First-principles data

When HBr-adsorbed MgO(100) (surface density 2.8 HBr nm⁻², no preadsorbed species) (surface unit cell of 1.41 nm²) is calculated with r2SCAN+rVV10 (remark: a rebuilt layer, which a real surface needn't reach; from a provisional projection), the mean Br-Mg ICOHP for added Br bonded to 2 Mg is -1.24 eV and the average covalent bond order ICOBI between Br and Mg for newly added Br bonded to 2 Mg is 0.18.